Calculated properties

Calculations on a silicon vacancy in zinc-blende SiGe in F4̄3m, No. 216 (an ordered alloy, charge -2, spin 1, about C3v symmetry, nucleus: Si with 4 Ge at 2.40 to 2.41 Å, 2.41 Å from the atom with the most spin, mean of 3 alike) with r²SCAN on HSE06 geometries (remark: the ground state is unsure) yield a site spin magnetisation (Voronoi-cell integration) of 0.026 electrons. With HSE06 hybrid DFT, we obtain for the complex formed by carbon at the oxygen position and interstitial hydrogen in monoclinic HfO₂ (charge 0, spin 1/2, on the O site with 3 Hf at a mean 2.08 Å, about C1 symmetry, nucleus: Hf with 6 O at 2.08 to 2.21 Å, 1 C at 2.18 Å and 1 H at 2.24 Å, 2.18 Å from the atom with the most spin) (remark: this charge is never the stable one) a site spin magnetisation (Voronoi-cell integration) of 0.015 electrons, a net s-electron spin within the atom's projector augmented-wave sphere of 0.001 electrons, a PAW-sphere p spin population of the atom of 0.002 electrons and a d-orbital spin population in the atom's PAW sphere of 0.007 electrons. Calculations on the complex formed by carbon at the silicon position and interstitial hydrogen in beta-Si₃N₄ in P6₃/m, No. 176 (charge 0, spin 1/2, about Cs symmetry, nucleus: Si with 4 N at 1.73 Å, 4.87 Å from the atom with the most spin, mean of 2 alike) with DD-PBE0 on HSE06 geometries (remark: this charge is never the stable one) yield a site spin magnetisation (Voronoi-cell integration) of 0.001 electrons. Calculations on interstitial carbon in diamond cubic Si (charge +1, spin 1/2, about C2v symmetry, nucleus: Si with 4 Si at 2.34 to 2.36 Å, 3.29 Å from the atom with the most spin, mean of 4 alike) with DD-PBE0 on HSE06 geometries yield a site spin magnetisation (Voronoi-cell integration) of 0.036 electrons. Calculations on the complex formed by a carbon vacancy and a silicon vacancy in 4H-SiC (4H polytype, charge -3, spin 1/2, on the hexagonal site of C and the quasi-cubic site of Si, about Cs symmetry, nucleus: C with 4 Si at 1.87 to 1.90 Å, 4.82 Å from the atom with the most spin, mean of 2 alike) with r²SCAN on HSE06 geometries yield a site spin magnetisation (Voronoi-cell integration) of 0.036 electrons. With PBEsol on HSE06 geometries, we obtain for Zr on Si's site next to a vacancy of Si in alpha-quartz SiO2 in P3221 (charge -1, spin 1/2, about C1 symmetry, nucleus: Si with 4 O at 1.61 to 1.62 Å, 4.15 Å from the atom with the most spin) a site spin magnetisation (Voronoi-cell integration) of 0.000 electrons. With HSE06 hybrid DFT, we obtain for the complex formed by fluorine at the oxygen position and a zinc vacancy in wurtzite ZnO in P6₃mc, No. 186 (charge 0, spin 1/2, about C1 symmetry, nucleus: F with 3 Zn at 2.04 to 2.06 Å, part of the defect, 3.65 Å from the atom with the most spin) a site spin magnetisation (Voronoi-cell integration) of 0.000 electrons. Calculations on interstitial O in rutile SnO2 in P42/mnm (charge +1, spin 1/2, about C1 symmetry, nucleus: Sn with 6 O at 1.96 to 2.11 Å, 2.11 Å from the atom with the most spin) with PBEsol on HSE06 geometries yield a site spin magnetisation (Voronoi-cell integration) of 0.001 electrons. Calculations on a vacancy of Ti in anatase TiO2 in I41/amd (charge -1, spin 1/2, about Cs symmetry, nucleus: O with 1 O at 1.31 Å and 1 Ti at 2.04 Å, part of the defect and with the most spin) with r²SCAN on HSE06 geometries (remark: this charge is never the stable one; the state is in doubt) yield a site spin magnetisation (Voronoi-cell integration) of 0.551 electrons. Calculations on a hafnium vacancy in hafnon (HfSiO₄) (charge +2, spin 1, about C2 symmetry, nucleus: Hf with 8 O at 2.11 to 2.29 Å, 4.23 Å from the atom with the most spin, mean of 2 alike) with HSE06 hybrid DFT (remark: the state is in doubt) yield a site spin magnetisation (Voronoi-cell integration) of 0.000 electrons. Calculations on the complex formed by an oxygen vacancy and an oxygen vacancy in monoclinic ZrO₂ (charge -1, spin 1/2, on the O site with 4 Zr at a mean 2.21 Å and the O site with 4 Zr at a mean 2.21 Å, about Ci symmetry, nucleus: Zr with 7 O at 2.03 to 2.29 Å, 3.93 Å from the atom with the most spin, mean of 2 alike) with r²SCAN on HSE06 geometries yield a site spin magnetisation (Voronoi-cell integration) of 0.002 electrons.